Calculated properties

According to a dielectric-dependent hybrid + spin-orbit coupling, the β-Al0.5Ga1.5O3–β-Al0.5In0.5GaO3 heterointerface on β-Ga2O3(001) has a conduction band offset of β-Al0.5In0.5GaO3 with respect to β-Al0.5Ga1.5O3 of -0.409 eV, a calculated energy gap of β-Al0.5Ga1.5O3 of 5.391 eV and a calculated energy gap of β-Al0.5In0.5GaO3 of 4.815 eV. At the HSE06 + spin-orbit coupling level, the ZnTe–CdS0.625Te0.375 heterointerface on ZnTe(001) shows a conduction band offset of CdS0.625Te0.375 with respect to ZnTe of -1.172 eV, a valence band offset of ZnTe with respect to CdS0.625Te0.375 of 0.467 eV, a calculated energy gap of ZnTe of 1.989 eV and a calculated energy gap of CdS0.625Te0.375 of 1.284 eV. According to a dielectric-dependent hybrid + spin-orbit coupling, the CaHfO3–CaHf0.75Ti0.25O3 heterointerface on CaHfO3(001) (remark: this method failed a lab check: barrier for electrons) has a conduction band offset of CaHf0.75Ti0.25O3 with respect to CaHfO3 of -1.515 eV. According to a dielectric-dependent hybrid + spin-orbit coupling, the β-Al0.75In0.25GaO3–β-AlGaO3 heterointerface on β-Ga2O3(−201) has a conduction band offset of β-AlGaO3 with respect to β-Al0.75In0.25GaO3 of 0.289 eV, a calculated energy gap of β-Al0.75In0.25GaO3 of 5.527 eV and a calculated energy gap of β-AlGaO3 of 6.054 eV. At the HSE06 + spin-orbit coupling level, the In0.25Ga0.75As0.6875P0.3125–GaAs heterointerface on GaAs(001) shows a conduction band offset of GaAs with respect to In0.25Ga0.75As0.6875P0.3125 of 0.065 eV, a valence band offset of In0.25Ga0.75As0.6875P0.3125 with respect to GaAs of -0.069 eV, a calculated energy gap of In0.25Ga0.75As0.6875P0.3125 of 1.308 eV and a calculated energy gap of GaAs of 1.304 eV. At the HSE06 + spin-orbit coupling level, the Al0.75Ga0.25As0.5625Sb0.4375–InP heterointerface on InP(001) shows a conduction band offset of InP with respect to Al0.75Ga0.25As0.5625Sb0.4375 of -0.647 eV, a valence band offset of Al0.75Ga0.25As0.5625Sb0.4375 with respect to InP of 0.487 eV, a calculated energy gap of Al0.75Ga0.25As0.5625Sb0.4375 of 1.544 eV and a calculated energy gap of InP of 1.384 eV. At the a dielectric-dependent hybrid + spin-orbit coupling level, the β-Al0.5Ga1.5O3–β-Al1.5In0.25Ga0.25O3 heterointerface on β-Ga2O3(−201) shows a conduction band offset of β-Al1.5In0.25Ga0.25O3 with respect to β-Al0.5Ga1.5O3 of 0.685 eV, a calculated energy gap of β-Al0.5Ga1.5O3 of 5.409 eV and a calculated energy gap of β-Al1.5In0.25Ga0.25O3 of 6.254 eV. According to HSE06 + spin-orbit coupling, the InAs0.0625P0.9375–In0.8125Al0.1875As0.25P0.75 heterointerface on InP(001) has a conduction band offset of In0.8125Al0.1875As0.25P0.75 with respect to InAs0.0625P0.9375 of 0.158 eV, a valence band offset of InAs0.0625P0.9375 with respect to In0.8125Al0.1875As0.25P0.75 of -0.004 eV, a calculated energy gap of InAs0.0625P0.9375 of 1.309 eV and a calculated energy gap of In0.8125Al0.1875As0.25P0.75 of 1.464 eV. At the HSE06 + spin-orbit coupling level, the In0.875Al0.0625Ga0.0625As0.9375Sb0.0625–AlAs0.0625Sb0.9375 heterointerface on GaSb(110) shows a conduction band offset of AlAs0.0625Sb0.9375 with respect to In0.875Al0.0625Ga0.0625As0.9375Sb0.0625 of 1.369 eV, a valence band offset of In0.875Al0.0625Ga0.0625As0.9375Sb0.0625 with respect to AlAs0.0625Sb0.9375 of -0.126 eV, a calculated energy gap of In0.875Al0.0625Ga0.0625As0.9375Sb0.0625 of 0.238 eV and a calculated energy gap of AlAs0.0625Sb0.9375 of 1.481 eV. At the HSE06 + spin-orbit coupling level, the Si0.0625Ge0.9375–Si0.21875Ge0.78125 heterointerface on Si0.0625Ge0.9375(110) shows a conduction band offset of Si0.21875Ge0.78125 with respect to Si0.0625Ge0.9375 of -0.014 eV, a valence band offset of Si0.0625Ge0.9375 with respect to Si0.21875Ge0.78125 of 0.107 eV, a calculated energy gap of Si0.0625Ge0.9375 of 0.782 eV and a calculated energy gap of Si0.21875Ge0.78125 of 0.876 eV. According to HSE06 + spin-orbit coupling, Zn0.5Mg0.5S0.375Se0.625/ZnSe on ZnSe(110) has a conduction band offset of ZnSe with respect to Zn0.5Mg0.5S0.375Se0.625 of -0.242 eV, a valence band offset of Zn0.5Mg0.5S0.375Se0.625 with respect to ZnSe of -0.555 eV, a calculated energy gap of Zn0.5Mg0.5S0.375Se0.625 of 3.120 eV and a calculated energy gap of ZnSe of 2.323 eV. At the a dielectric-dependent hybrid + spin-orbit coupling level, the LaAl0.5Sc0.5O3–NaNbO3 heterointerface on NaNbO3(001) (remark: this method failed a lab check: barrier for electrons) shows a conduction band offset of NaNbO3 with respect to LaAl0.5Sc0.5O3 of -2.997 eV. According to HSE06 + spin-orbit coupling, Al0.5Ga0.5Sb/Al0.125Ga0.875As0.3125Sb0.6875 on GaSb(001) has a conduction band offset of Al0.125Ga0.875As0.3125Sb0.6875 with respect to Al0.5Ga0.5Sb of -0.590 eV, a valence band offset of Al0.5Ga0.5Sb with respect to Al0.125Ga0.875As0.3125Sb0.6875 of -0.121 eV, a calculated energy gap of Al0.5Ga0.5Sb of 1.184 eV and a calculated energy gap of Al0.125Ga0.875As0.3125Sb0.6875 of 0.473 eV. At the HSE06 + spin-orbit coupling level, Al0.875Ga0.125As0.0625P0.9375/GaP on GaP(001) shows a conduction band offset of GaP with respect to Al0.875Ga0.125As0.0625P0.9375 of 0.534 eV, a valence band offset of Al0.875Ga0.125As0.0625P0.9375 with respect to GaP of -0.458 eV, a calculated energy gap of Al0.875Ga0.125As0.0625P0.9375 of 2.142 eV and a calculated energy gap of GaP of 2.218 eV. At the a dielectric-dependent hybrid + spin-orbit coupling level, the β-Al0.75Ga1.25O3–β-Al1.5In0.5O3 heterointerface on β-Al0.75Ga1.25O3(−201) shows a conduction band offset of β-Al1.5In0.5O3 with respect to β-Al0.75Ga1.25O3 of 0.305 eV, a calculated energy gap of β-Al0.75Ga1.25O3 of 5.946 eV and a calculated energy gap of β-Al1.5In0.5O3 of 6.091 eV. At the HSE06 + spin-orbit coupling level, the In0.25Ga0.75P–GaAs0.625P0.375 heterointerface on GaAs(001) shows a conduction band offset of GaAs0.625P0.375 with respect to In0.25Ga0.75P of -0.049 eV, a valence band offset of In0.25Ga0.75P with respect to GaAs0.625P0.375 of -0.264 eV, a calculated energy gap of In0.25Ga0.75P of 1.919 eV and a calculated energy gap of GaAs0.625P0.375 of 1.605 eV. At the HSE06 + spin-orbit coupling level, the Hg0.375Mg0.625Te–InSb heterointerface on InSb(110) (remark: this method failed a lab check: barrier for electrons) shows a conduction band offset of InSb with respect to Hg0.375Mg0.625Te of -0.492 eV. At the HSE06 + spin-orbit coupling level, the GaAs–In0.1875Ga0.8125P heterointerface on GaAs(110) shows a conduction band offset of In0.1875Ga0.8125P with respect to GaAs of 0.222 eV, a valence band offset of GaAs with respect to In0.1875Ga0.8125P of 0.385 eV, a calculated energy gap of GaAs of 1.304 eV and a calculated energy gap of In0.1875Ga0.8125P of 1.911 eV. According to a dielectric-dependent hybrid + spin-orbit coupling, the CaZrO3–SrTiO3 heterointerface on SrTiO3(001) (remark: this method failed a lab check: barrier for electrons) has a conduction band offset of SrTiO3 with respect to CaZrO3 of -2.063 eV. According to HSE06 + spin-orbit coupling, Si0.59375Ge0.40625/Si0.96875Sn0.03125 on Ge(001) has a conduction band offset of Si0.96875Sn0.03125 with respect to Si0.59375Ge0.40625 of -0.265 eV, a valence band offset of Si0.59375Ge0.40625 with respect to Si0.96875Sn0.03125 of 0.151 eV, a calculated energy gap of Si0.59375Ge0.40625 of 0.614 eV and a calculated energy gap of Si0.96875Sn0.03125 of 0.500 eV. At the HSE06 + spin-orbit coupling level, the In0.125Al0.875As–AlAs0.875Sb0.125 heterointerface on InP(001) shows a conduction band offset of AlAs0.875Sb0.125 with respect to In0.125Al0.875As of -0.041 eV, a valence band offset of In0.125Al0.875As with respect to AlAs0.875Sb0.125 of -0.102 eV, a calculated energy gap of In0.125Al0.875As of 1.679 eV and a calculated energy gap of AlAs0.875Sb0.125 of 1.537 eV. At the HSE06 + spin-orbit coupling level, the AlSb–InAs0.6875Sb0.3125 heterointerface on GaSb(110) (remark: a layer has next to no gap) shows a conduction band offset of InAs0.6875Sb0.3125 with respect to AlSb of -1.242 eV, a valence band offset of AlSb with respect to InAs0.6875Sb0.3125 of -0.150 eV, a calculated energy gap of AlSb of 1.433 eV and a calculated energy gap of InAs0.6875Sb0.3125 of 0.041 eV. At the HSE06 + spin-orbit coupling level, the AlAs0.1875P0.8125–GaAs0.4375P0.5625 heterointerface on GaP(001) shows a conduction band offset of GaAs0.4375P0.5625 with respect to AlAs0.1875P0.8125 of 0.602 eV, a valence band offset of AlAs0.1875P0.8125 with respect to GaAs0.4375P0.5625 of -0.779 eV, a calculated energy gap of AlAs0.1875P0.8125 of 2.029 eV and a calculated energy gap of GaAs0.4375P0.5625 of 1.851 eV. At the HSE06 + spin-orbit coupling level, the GaAs0.25P0.75–GaP heterointerface on AlP0.9375Sb0.0625(110) shows a conduction band offset of GaP with respect to GaAs0.25P0.75 of -0.065 eV, a valence band offset of GaAs0.25P0.75 with respect to GaP of 0.125 eV, a calculated energy gap of GaAs0.25P0.75 of 2.086 eV and a calculated energy gap of GaP of 2.145 eV. According to HSE06 + spin-orbit coupling, the In0.4375Ga0.5625As0.5625P0.4375–GaAs0.4375P0.5625 heterointerface on GaAs(110) has a conduction band offset of GaAs0.4375P0.5625 with respect to In0.4375Ga0.5625As0.5625P0.4375 of 0.236 eV, a valence band offset of In0.4375Ga0.5625As0.5625P0.4375 with respect to GaAs0.4375P0.5625 of 0.119 eV, a calculated energy gap of In0.4375Ga0.5625As0.5625P0.4375 of 1.309 eV and a calculated energy gap of GaAs0.4375P0.5625 of 1.664 eV. According to HSE06 + spin-orbit coupling, the In0.125Al0.6875Ga0.1875As–In0.3125Al0.6875P heterointerface on In0.3125Al0.6875P(110) has a conduction band offset of In0.3125Al0.6875P with respect to In0.125Al0.6875Ga0.1875As of -0.073 eV, a valence band offset of In0.125Al0.6875Ga0.1875As with respect to In0.3125Al0.6875P of 0.635 eV, a calculated energy gap of In0.125Al0.6875Ga0.1875As of 1.633 eV and a calculated energy gap of In0.3125Al0.6875P of 2.196 eV. According to HSE06 + spin-orbit coupling, the In0.1875Ga0.8125As–AlAs heterointerface on GaAs(001) has a conduction band offset of AlAs with respect to In0.1875Ga0.8125As of 0.275 eV, a valence band offset of In0.1875Ga0.8125As with respect to AlAs of 0.662 eV, a calculated energy gap of In0.1875Ga0.8125As of 1.035 eV and a calculated energy gap of AlAs of 1.971 eV. According to HSE06 + spin-orbit coupling, Zn0.875Cd0.0625Mg0.0625S/Al0.0625Ga0.9375P on Al0.0625Ga0.9375P(110) (remark: this method failed a lab check: barrier for electrons) has a conduction band offset of Al0.0625Ga0.9375P with respect to Zn0.875Cd0.0625Mg0.0625S of 0.101 eV. According to HSE06 + spin-orbit coupling, the Zn0.875Mg0.125S0.3125Se0.6875–ZnS0.1875Se0.5625Te0.25 heterointerface on GaAs(001) has a conduction band offset of ZnS0.1875Se0.5625Te0.25 with respect to Zn0.875Mg0.125S0.3125Se0.6875 of -0.004 eV, a valence band offset of Zn0.875Mg0.125S0.3125Se0.6875 with respect to ZnS0.1875Se0.5625Te0.25 of -0.616 eV, a calculated energy gap of Zn0.875Mg0.125S0.3125Se0.6875 of 2.591 eV and a calculated energy gap of ZnS0.1875Se0.5625Te0.25 of 1.971 eV. At the HSE06 + spin-orbit coupling level, the AlP0.9375Sb0.0625–In0.125Ga0.875P heterointerface on GaAs(001) shows a conduction band offset of In0.125Ga0.875P with respect to AlP0.9375Sb0.0625 of 0.400 eV, a valence band offset of AlP0.9375Sb0.0625 with respect to In0.125Ga0.875P of -0.327 eV, a calculated energy gap of AlP0.9375Sb0.0625 of 1.674 eV and a calculated energy gap of In0.125Ga0.875P of 1.747 eV. At the HSE06 + spin-orbit coupling level, the Ge–Hg0.125Zn0.875Se heterointerface on GaAs(110) (remark: this method failed a lab check: barrier for electrons) shows a conduction band offset of Hg0.125Zn0.875Se with respect to Ge of -0.109 eV. According to HSE06 + spin-orbit coupling, the Ge0.90625Sn0.09375–In0.4375Ga0.5625P heterointerface on Ge(110) (remark: this method failed a lab check: barrier for electrons) has a conduction band offset of In0.4375Ga0.5625P with respect to Ge0.90625Sn0.09375 of 0.376 eV.